Calculated properties

a-InGaZnO4 with OH coverage of 6.9 nm⁻², Hf atom (in C12H33HfN4; bonded to 4 N, and to 2 O of the surface) of reacted Hf(NEtMe)4 (turned into C12H33HfN4 (with H from the slab, on Ga and O)), adsorbate coverage of 0.43 per nm² by PBEsol ΔSCF on r²SCAN+rVV10 geometries (remark: not checked against measurements; one small patch, and a learned potential made the glass; the surface is metastable, as it has a lower form; other products may be lower; less sure for a transition metal in a compound) => ΔBE(Hf 4f7/2) vs. Hf bonded to 4 N in Hf(NEtMe)4(g) 0.09 eV
clean Al(111), Hf atom (bonded to 3 N and 5 C) of intact adsorbed HfCp(NMe2)3, adsorbate coverage of 0.91 per nm² by PBEsol ΔSCF on r²SCAN+rVV10 geometries (remark: not checked against measurements; the hole is probably overscreened in this small cell; a charge-transfer final state, so the main line may lie higher; less sure for a transition metal in a compound) => core-level Hf 4f7/2 binding-energy shift (relative to Hf bonded to 3 N and 5 C in gaseous HfCp(NMe2)3, after adding the adsorbate-free surface's work function) 0.13 eV
hydroxylated monoclinic HfO2(001) surface (7.6 bridging OH/nm²), surface Hf atom (bonded to 6 O, and to Cl of the adsorbate; 1.2 Å below the adsorbate-free surface's top heavy atom) beside intact adsorbed Cl2, adsorbate coverage of 0.95 per nm² by r²SCAN ΔSCF on r²SCAN+rVV10 geometries (remark: its lab check passed, but had no case like this; less sure for a transition metal in a compound) => hafnium 4f7/2 core-electron binding energy shift (ΔCEBE) from the same level in the substrate 0.06 eV, Hf 4f7/2 initial-state shift vs. the substrate line -0.08 eV, ΔBE_final(Hf 4f7/2) vs. substrate peak 0.14 eV
bare Ge(100), with buckled dimers (p(2×2)), Hf atom (bonded to 4 N, and to 2 Ge of the surface) of intact adsorbed Hf(NMe2)4, coverage 0.78 per nm² by PBEsol ΔSCF on r²SCAN+rVV10 geometries (remark: not checked against measurements; less sure, as electrons probably drifted into a level that the hole pulls down; less sure for a transition metal in a compound) => Hf 4f7/2 core-level binding energy shift relative to hafnium bonded to 4 nitrogen atoms in gas-phase tetrakis(dimethylamido)hafnium 0.74 eV
clean β-Ga2O3(010) slab, Hf atom (bonded to 4 Cl, and to 2 O of the surface) of intact adsorbed HfCl4, adsorbate coverage of 0.73 per nm² by PBEsol ΔSCF on r²SCAN+rVV10 geometries (remark: not checked against measurements; the surface is metastable, as it has a lower form; at best metastable, as a reacted form is lower; a bond of the surface opens; less sure for a transition metal in a compound) => Hf 4f7/2 core-level shift with respect to Hf bound to 4 Cl atoms in gaseous HfCl4 -1.25 eV